Simulation summary

## FeVSbO$_6$ in P4$_2$nm, #102
r²SCAN+U+rVV10 results
compression modulus: 231 GPa